DFT results

| crystal | symmetry | functional | result |
|---|---|---|---|
| LaPd3Ge | I4mm | DFT-r2SCAN | Pd–Ge nearest-neighbor distance 2.43 angstrom; La–Pd nearest-neighbor distance 3.09 angstrom |
| ErFe4Al8 | I4/mmm | DFT-r2SCAN | Fe–Fe nearest-neighbor distance 2.50 angstrom; Fe–Al nearest-neighbor distance 2.52 angstrom; Er–Al nearest-neighbor distance 2.96 angstrom |
| TiCo4Au | F-43m | DFT-r2SCAN | Co–Co nearest-neighbor distance 2.36 angstrom; Co–Au nearest-neighbor distance 2.79 angstrom; Ti–Co nearest-neighbor distance 2.79 angstrom |
| SrEuSi2N4 | I-4 | DFT-r2SCAN | Si–N nearest-neighbor distance 1.75 angstrom; Eu–N nearest-neighbor distance 2.59 angstrom; Sr–N nearest-neighbor distance 2.60 angstrom |